According to r²SCAN+rVV10, scheelite-type SrZnF₄ (001) grown on tetragonal Cu₂WS₄ (001) has a work of separation W_sep of 0.411 J m⁻², a smallest cross-interface atomic separation of 3.08 Å and a potential step due to the interface dipole of 0.459 eV.

According to r²SCAN+rVV10, I4/mmm MoSi2(110) on P-4m2 InGaP2(100) [zincblende (110)] (remark: this method failed a lab check: work of separation) has a work of separation W_sep of 1.67 J m⁻².

According to r²SCAN+rVV10 with HSE06 band edges, R-3m SrNiF6(11-20) on P63/mmc WSe2(0001) has a valence band discontinuity ΔEv (positive if higher in SrNiF₆) of -3.25 eV and a conduction band discontinuity ΔEc (positive if higher in SrNiF₆) of -0.835 eV.

At the an optimally tuned hybrid level, Ca₂(O₂)F₂ (No. 12) shows a calculated band-gap energy of 8.25 eV.

At the r²SCAN+rVV10 level, a bilayer with GaS on top of Cu₂WS₄ shows a binding energy per unit area of 12.1 meV Å⁻², an interlayer distance d of 3.31 Å and an interface dipole barrier of -0.0625 eV.

At the r²SCAN+rVV10 with HSE06 band edges level, the cubic Si (100)/SiO₂ (100) (I4̄2d) heterojunction, fit 3 shows a valence band discontinuity ΔEv (positive if higher in Si) of 4.39 eV and a conduction band discontinuity ΔEc (positive if higher in Si) of -2.32 eV. In the lab, the interface of SiO2 with Si shows a valence band offset of 4.5 eV (Si's edge is the higher, approximate, thermally grown amorphous oxide) and a conduction band offset of 3.2 eV (SiO2's edge is the higher, thermally grown amorphous oxide on silicon, approximate).

According to r²SCAN+rVV10, AlB2-type YSi₂ (101̄0) grown on cubic BAs (110) has a smallest cross-interface atomic separation of 1.95 Å and a potential step due to the interface dipole of -0.218 eV.

At the r²SCAN+rVV10 with HSE06 band edges level, a bilayer with SnS₂ on top of W₀.₅Mo₀.₅Se₂ shows a conduction band discontinuity ΔEc (positive if higher in SnS₂) of -1.21 eV.

According to r²SCAN+rVV10, a bilayer with BiOCl on top of PdS₂ has a binding energy per unit area of 12.8 meV Å⁻², an interlayer distance d of 3.18 Å and an interface dipole barrier of -0.0558 eV.

At the r²SCAN+rVV10 level, cubic FeS₂ (100) grown on tetragonal Cu₂CdSnS₄ (001) shows a work of separation W_sep of 0.928 J m⁻², a smallest cross-interface atomic separation of 2.26 Å and a potential step due to the interface dipole of 0.250 eV.

According to r²SCAN+rVV10, Fm-3m Ag(110) on R-3m RbSmS2(0001), fit 2 has a smallest cross-interface atomic separation of 3.42 Å and a potential step due to the interface dipole of 2.20 eV.

According to r²SCAN+rVV10, monoclinic InGa₃N₄ (010) [wurtzite (11-20)] grown on TiO₂ (112) (I4₁/amd) has a work of separation W_sep of 1.96 J m⁻², a smallest cross-interface atomic separation of 1.86 Å and a potential step due to the interface dipole of -1.21 eV.

According to r²SCAN+rVV10, trigonal Ag₂F (011̄1) grown on A15 Cr₃Si (110) has a work of separation W_sep of 3.14 J m⁻², a smallest cross-interface atomic separation of 1.87 Å and a CPD of 0.536 eV.

At the r²SCAN+rVV10 level, perovskite KMgH₃ (110) grown on cubic Ge (110), fit 2 shows a work of separation W_sep of 1.36 J m⁻², a smallest cross-interface atomic separation of 1.57 Å and a potential step due to the interface dipole of -1.90 eV.

According to r²SCAN+rVV10 with HSE06 band edges, monolayer BiOCl on In(101) (remark: this method failed a lab check: a barrier's change between two contacts, against spectra) has a hole injection barrier of 3.85 eV.

At the r²SCAN+rVV10 with HSE06 band edges level, the monoclinic Ta₂O₅ (100)/cubic ZnAl₂O₄ (111) heterojunction shows a valence band discontinuity ΔEv (positive if higher in Ta₂O₅) of -0.0312 eV and a conduction band discontinuity ΔEc (positive if higher in Ta₂O₅) of -1.38 eV.

According to r²SCAN+rVV10, K (110) on SrF₂ (111) has an equilibrium interfacial distance d0 of 2.68 Å.

At the r²SCAN+rVV10 with HSE06 band edges level, Fd-3m ZnGa2O4(100) on Fd-3m ZnRh2O4(100) shows a valence band discontinuity ΔEv (positive if higher in ZnGa₂O₄) of -1.95 eV and a conduction band discontinuity ΔEc (positive if higher in ZnGa₂O₄) of -0.466 eV.

At the r²SCAN+rVV10 level, Au (111) on NbC (001) shows a work of separation W_sep of 1.70 J m⁻² and an equilibrium interfacial distance d0 of 2.68 Å.

At the r²SCAN+rVV10 level, Co (0001) on WO₃ (001) shows an equilibrium interfacial distance d0 of 1.40 Å.

According to r²SCAN+rVV10, I-4 Ni3P(110) on I-42d MgGeAs2(001) has a smallest cross-interface atomic separation of 2.32 Å and a potential step due to the interface dipole of 0.0239 eV.

According to r²SCAN+rVV10, HfTaC₂ (No. 166) has a Wad on Ni(111) (r²SCAN+rVV10) of 3.25 J m⁻², a r2SCAN+rVV10 interfacial energy with Ni(111) of 1.30 J m⁻² and a ratio of work of adhesion to work of cohesion for the interface with Ni(111) (DFT, r2SCAN+rVV10) of 0.66.

According to r²SCAN+rVV10, Fd-3m HfMo2(111) on Im-3m W(111), fit 3 has a work of separation W_sep of 5.36 J m⁻², a smallest cross-interface atomic separation of 2.48 Å and a CPD of 0.697 eV.

According to r²SCAN+rVV10, TiN (001) on N-terminated tungsten carbide-type TaN (0001) has a work of separation W_sep of 3.64 J m⁻², an interfacial work of adhesion (bounded above by 2γ of the metal) of 3.56 J m⁻², a contact angle of 0 ° and an equilibrium interfacial distance d0 of 1.91 Å.